Computed values

## RbLiCuAs (P21/m, no. 11), (001) in-plane biaxial strain of +3%, no out-of-plane cell relaxation
GW (G0W0@HSE06) results
calculated band gap E_g: 1.39 eV

## 1T-niobium disulphide, under uniaxial strain of -1% in the [11-20] direction
MVS results
electronic density of states near the Fermi level (within about 0.2 eV): 0.581 states/eV per atom
average band velocity magnitude at E_F: 4.620 10⁵ m/s

## Cd2TaN3 (C2/m, no. 12), +2.4% [100] uniaxial strain, lateral dimensions fixed
DFT (PBEsol) results
remark: doubtful
electron band mass: 0.26 mₑ

## Co2Mg3 (P-3m1)
rMS-RPBEl results
remark: doubtful
V/N: 18.3 Å^3/atom

## Ga2Al5P4Bi3 (R3m, no. 160)
optB88-vdW results
electronic density of states near the Fermi level (within about 0.4 eV): 0.107 states/eV per atom

## Li4RuO4 (I4/m)
DFT (PBEsol) results
electronic density of states near the Fermi level (within about 0.2 eV): 0.327 states/eV per atom
near-E_F spin polarization: 83.56 %
Hill shear modulus: 29.19 GPa
Hill-averaged Young's modulus: 77.64 GPa
elastic stiffness c11: 124.2 GPa
elastic stiffness c12: 64.69 GPa

## Ta2SiC (P63/mmc, no. 194)
PET-OMAD-S (machine-learned potential) results
remark: without LO-TO splitting
maximum zone-center phonon frequency (no LO-TO splitting): 643 cm^-1

## Sc3Ru2Ga (P4/mmm, no. 123), -1% isotropic strain within the (001) plane
r2SCAN meta-GGA results
V/N: 17.0 Å^3/atom

## Ti4Mn3Fe (P4/mmm)
r2SCAN meta-GGA results
V/N: 12.9 Å^3/atom

## SeOH2 (Pca21)
HSE06+D3 results
V/N: 13.4 Å^3/atom

## ZrTiO4 (Pmmm)
r2SCAN meta-GGA results
distance from O to its farthest first-shell neighbor: 2.112 angstrom

## Zr2BiN (P63/mmc), on the lattice of Zr2InN
r2SCAN meta-GGA results
average distance from each atom to its closest neighbor: 2.485 angstrom
⟨d_NN⟩ (Bi site, 12-fold coordination): 3.209 angstrom